Computed values

The band of the C-O stretch of CO bonded to Ru (the higher in wavenumber of 2 such; one mode per cell) at the reacting site after the step Ru(chd)(CO)3 → Ru(chd)(CO)2* + CO (chd = 1,3-cyclohexadiene) on α-cristobalite SiO2(101) surface with 4.9 single silanol groups per nm² (lateral cell size 1.6 nm²) was studied in rev-vdW-DF2 (remark: the product may have lower forms), where its mean bond length ⟨r⟩ of the stretching bonds equals 1.172 Å.
Within DFT (PBEsol), the band of the symmetric N-H stretch of NH2 bonded to Si (the higher in wavenumber of 2 such; one mode per cell) at the reacting site after the step N-H* + SiMe3(NMe2) → N-SiMe3* + HNMe2 on amorphous Si3N4 with 4.3 NH2 and 4.3 NH per nm² (1.2 nm² cell) (remark: one small patch, and a learned potential made the glass; the product may have lower forms) is found to have a mean bond length ⟨r⟩ of the stretching bonds of 1.024 Å.
The band of the O-H stretch of OH bonded to two Zn (mixed with the O-H stretch of OH bonded to Ga and In; one mode per cell) at the reacting site after the step O-H* + O-SiH3* → (O)2SiH2* + H2 (earlier: SiH3(NiPr2) binds at O-H and loses NiPr2 as HNiPr2) on amorphous InGaZnO4 surface carrying 6.9 × 10¹⁴ OH/cm² (lateral cell size 1.2 nm²) was studied in DFT (PBEsol) (remark: one small patch, and a learned potential made the glass; the product may have lower forms), where its mean bond length ⟨r⟩ of the stretching bonds equals 0.975 Å.
The band of the Ti-Cl stretch of Cl bonded to Ti (one mode per cell) at the reacting site before the step TiCl3* → TiCl2* + Cl* (earlier: TiCl4 dissociates at its bond to Cl) on Ru(0001) with no preadsorbed species (lateral cell size 1.0 nm²) was studied in r2SCAN+rVV10, where its mean bond length ⟨r⟩ of the stretching bonds equals 2.209 Å and its Cartesian spring constant between the bonded atoms along the internuclear axis equals 12.9 eV/Å².
The band of the Hf-O stretch of OH bonded to two Hf (mixed with the bend of OH bonded to two Hf; the higher in wavenumber of 2 such; one mode per cell) at the reacting site before the step O-HfCl3* + H2O → O-HfCl2(OH)* + HCl (earlier: HfCl4 binds at O-H and loses Cl as HCl) on hydroxylated monoclinic HfO2(-111), with 2.3 terminal OH and 2.3 bridging OH per nm² (1.3 nm² cell) was studied in r2SCAN+rVV10, where its mean bond length ⟨r⟩ of the stretching bonds equals 2.047 Å and its Cartesian spring constant between the bonded atoms along the internuclear axis equals 11.4 eV/Å².
Within r2SCAN+rVV10, the band of the N-H stretch of NH bonded to Hf and Si (one mode per cell) at the reacting site after the step N-H* + Hf(NEtMe)4 → N-Hf(NEtMe)3* + HNEtMe on dimerized Si(100)-(2×1) slab with one Si–NH2 and one Si–H bond per dimer (all Si–NH2 on the same side of the row) (lateral cell size 1.2 nm²) (remark: the product may have lower forms) is found to have a mean bond length ⟨r⟩ of the stretching bonds of 1.018 Å and a Cartesian spring constant between the bonded atoms along the internuclear axis of 40.5 eV/Å².